First-principles data

We ran HSE06 on the (110) face of calcium gallium silicide Ca8Ga2Si (C2/m) (9.9 Å thick layer) (remark: doubtful: it includes the strain energy of another functional's geometry) and found that its surface energy per unit area is 0.69 J/m2.
We ran LDA+SOC on the (10-10) face of Y2FeCo3 intermetallic (P63/mmc) (4.4 Å thick layer) and found that its average DOS within approximately ±0.2 eV of the Fermi level is 1.386 states/eV per atom, its highest spin magnetic moment among all atomic sites is 2.271 μ_B and its magnitude of the largest atomic orbital magnetic moment is 0.114 μ_B.